DFT results

When Ag2GeMgS4 (#31) is calculated with r²SCAN, the number of electrons in occupied 4d states per Ag atom is 9.8, the DOS-weighted average of E − E_VBM over occupied Ag 4d states is -2.99 eV, the number of electrons in occupied 4s states per Ge atom is 1.2, the DOS-weighted average of E − E_VBM over occupied Ge 4s states is -10.56 eV, the number of electrons in occupied 4p states per Ge atom is 2.2 and the number of electrons in occupied 3p states per S atom is 4.9. We ran r²SCAN on Ca4MgAl2Si3O14 (P1) and found that its number of electrons in occupied 3p states per Al atom is 0.7, its DOS-weighted average of E − E_VBM over occupied Al 3p states is -3.19 eV, its number of electrons in occupied 3p states per Si atom is 0.9, its DOS-weighted average of E − E_VBM over occupied Si 3p states is -4.03 eV, its number of electrons in occupied 2p states per O atom is 5.3 and its DOS-weighted average of E − E_VBM over occupied O 2p states is -2.24 eV. We ran r²SCAN+rVV10 on C5H10N10O2 (#2) and found that its number of electrons in occupied 2p states per N atom is 3.1 and its DOS-weighted average of E − E_VBM over occupied N 2p states is -4.63 eV. We ran r²SCAN+U on CeCl6K2Tl (#14) and found that its number of electrons in occupied 3p states per K atom is 6.0, its DOS-weighted average of E − E_VBM over occupied K 3p states is -13.32 eV, its number of electrons in occupied 6s states per Tl atom is 1.9, its DOS-weighted average of E − E_VBM over occupied Tl 6s states is -4.20 eV, its number of electrons in occupied 6p states per Tl atom is 0.7 and its number of electrons in occupied 5d states per Ce atom is 1.6. When CdO4PbZn (#74) is calculated with r²SCAN, the number of electrons in occupied 6s states per Pb atom is 1.0, the DOS-weighted average of E − E_VBM over occupied Pb 6s states is -7.28 eV, the number of electrons in occupied 6p states per Pb atom is 0.9, the DOS-weighted average of E − E_VBM over occupied Pb 6p states is -3.70 eV, the number of electrons in occupied 4d states per Cd atom is 9.9 and the DOS-weighted average of E − E_VBM over occupied Cd 4d states is -6.43 eV. We ran r²SCAN on HfFe3Ge2 (P63/mmc) and found that its number of electrons in occupied 5d states per Hf atom is 3.2, its centroid of the occupied Hf 5d PDOS (EF = 0) is -2.61 eV, its number of electrons in occupied 3d states per Fe atom is 6.8, its centroid of the occupied Fe 3d PDOS (EF = 0) is -2.63 eV, its number of electrons in occupied 4s states per Ge atom is 1.4 and its centroid of the occupied Ge 4s PDOS (EF = 0) is -9.79 eV. We ran r²SCAN+U on AcCeK2O4 (#10) and found that its number of electrons in occupied 3p states per K atom is 5.9, its DOS-weighted average of E − E_VBM over occupied K 3p states is -15.21 eV, its number of electrons in occupied 5d states per Ce atom is 1.2, its DOS-weighted average of E − E_VBM over occupied Ce 5d states is -4.09 eV, its number of electrons in occupied 4f states per Ce atom is 1.2 and its DOS-weighted average of E − E_VBM over occupied Ce 4f states is -0.36 eV. When Ca6Zn5Ge (Cmmm) is calculated with r²SCAN, the number of electrons in occupied 3d states per Zn atom is 10, the centroid of the occupied Zn 3d PDOS (EF = 0) is -7.23 eV, the number of electrons in occupied 4s states per Ge atom is 1.8, the centroid of the occupied Ge 4s PDOS (EF = 0) is -8.01 eV, the number of electrons in occupied 4p states per Ge atom is 4.2 and the centroid of the occupied Ge 4p PDOS (EF = 0) is -1.64 eV. When C6H9IO4 (P212121) is calculated with r²SCAN+rVV10, the number of electrons in occupied 5p states per I atom is 5.0 and the DOS-weighted average of E − E_VBM over occupied I 5p states is -0.92 eV. When CaIn4Sn (Cmcm) is calculated with r²SCAN, the number of electrons in occupied 5p states per Sn atom is 2.5 and the centroid of the occupied Sn 5p PDOS (EF = 0) is -2.72 eV. We ran r²SCAN+rVV10 on BiPtSi (#166) and found that its number of electrons in occupied 6p states per Bi atom is 3.1 and its centroid of the occupied Bi 6p PDOS (EF = 0) is -2.96 eV. When BaLaSn2 (Cmcm) is calculated with r²SCAN, the number of electrons in occupied 5p states per Ba atom is 6.0, the centroid of the occupied Ba 5p PDOS (EF = 0) is -14.20 eV, the number of electrons in occupied 5d states per La atom is 2.2, the centroid of the occupied La 5d PDOS (EF = 0) is -1.87 eV, the number of electrons in occupied 4f states per La atom is 0.1 and the centroid of the occupied La 4f PDOS (EF = 0) is -1.48 eV. When Cd2ScSn (#123) is calculated with r²SCAN, the number of electrons in occupied 3d states per Sc atom is 2.2, the centroid of the occupied Sc 3d PDOS (EF = 0) is -1.72 eV, the number of electrons in occupied 4d states per Cd atom is 10, the centroid of the occupied Cd 4d PDOS (EF = 0) is -9.41 eV, the number of electrons in occupied 5s states per Sn atom is 1.6 and the centroid of the occupied Sn 5s PDOS (EF = 0) is -7.77 eV. When B6Cs2H6 (#225) is calculated with r²SCAN, the number of electrons in occupied 5p states per Cs atom is 6.0, the DOS-weighted average of E − E_VBM over occupied Cs 5p states is -7.23 eV, the number of electrons in occupied 2p states per B atom is 2.6, the DOS-weighted average of E − E_VBM over occupied B 2p states is -2.40 eV, the number of electrons in occupied 1s states per H atom is 1.0 and the DOS-weighted average of E − E_VBM over occupied H 1s states is -3.78 eV. When GeNi2Y (#62) is calculated with r²SCAN, the number of electrons in occupied 4p states per Ge atom is 3.2 and the centroid of the occupied Ge 4p PDOS (EF = 0) is -3.70 eV. We ran r²SCAN+U on BaCrO4Sr (#11) and found that its number of electrons in occupied 5p states per Ba atom is 5.9, its DOS-weighted average of E − E_VBM over occupied Ba 5p states is -12.34 eV, its number of electrons in occupied 3d states per Cr atom is 4.0, its DOS-weighted average of E − E_VBM over occupied Cr 3d states is -3.61 eV, its number of electrons in occupied 2p states per O atom is 5.1 and its DOS-weighted average of E − E_VBM over occupied O 2p states is -3.48 eV. We ran r²SCAN on La2RuZn2 (#12) and found that its number of electrons in occupied 3d states per Zn atom is 9.9 and its centroid of the occupied Zn 3d PDOS (EF = 0) is -7.24 eV. We ran r²SCAN on LaPdRhSn (#187) and found that its number of electrons in occupied 5d states per La atom is 2.0, its centroid of the occupied La 5d PDOS (EF = 0) is -2.49 eV, its number of electrons in occupied 4f states per La atom is 0.2, its centroid of the occupied La 4f PDOS (EF = 0) is -2.02 eV, its number of electrons in occupied 4d states per Rh atom is 8.4 and its centroid of the occupied Rh 4d PDOS (EF = 0) is -2.19 eV. We ran r²SCAN on Ga3Ni (#63) and found that its number of electrons in occupied 3d states per Ni atom is 8.9, its centroid of the occupied Ni 3d PDOS (EF = 0) is -2.45 eV, its number of electrons in occupied 4s states per Ga atom is 1.1, its centroid of the occupied Ga 4s PDOS (EF = 0) is -6.34 eV, its number of electrons in occupied 4p states per Ga atom is 2.1 and its centroid of the occupied Ga 4p PDOS (EF = 0) is -4.38 eV. We ran r²SCAN on YbNiIr (Imma) and found that its number of electrons in occupied 5d states per Yb atom is 2.1, its centroid of the occupied Yb 5d PDOS (EF = 0) is -3.12 eV, its number of electrons in occupied 4f states per Yb atom is 13.6, its centroid of the occupied Yb 4f PDOS (EF = 0) is -0.70 eV, its number of electrons in occupied 3d states per Ni atom is 8.8 and its centroid of the occupied Ni 3d PDOS (EF = 0) is -1.81 eV. We ran r²SCAN on C3Cr2Ga3Ti4 (#15) and found that its number of electrons in occupied 4p states per Ga atom is 2.3, its centroid of the occupied Ga 4p PDOS (EF = 0) is -3.15 eV, its number of electrons in occupied 2p states per C atom is 3.3 and its centroid of the occupied C 2p PDOS (EF = 0) is -4.09 eV. We ran r²SCAN on RbNaSnO3 (C2/c) and found that its number of electrons in occupied 2p states per O atom is 5.1 and its DOS-weighted average of E − E_VBM over occupied O 2p states is -1.54 eV. When Ba2CuZn (#38) is calculated with r²SCAN, the number of electrons in occupied 5p states per Ba atom is 6.0, the centroid of the occupied Ba 5p PDOS (EF = 0) is -14.39 eV, the number of electrons in occupied 3d states per Cu atom is 9.9, the centroid of the occupied Cu 3d PDOS (EF = 0) is -2.89 eV, the number of electrons in occupied 3d states per Zn atom is 10 and the centroid of the occupied Zn 3d PDOS (EF = 0) is -7.40 eV. We ran r²SCAN on Ni4ScZn8 (#139) and found that its number of electrons in occupied 3d states per Sc atom is 2.1, its centroid of the occupied Sc 3d PDOS (EF = 0) is -2.05 eV, its number of electrons in occupied 3d states per Ni atom is 9.0, its centroid of the occupied Ni 3d PDOS (EF = 0) is -1.87 eV, its number of electrons in occupied 3d states per Zn atom is 10 and its centroid of the occupied Zn 3d PDOS (EF = 0) is -7.47 eV.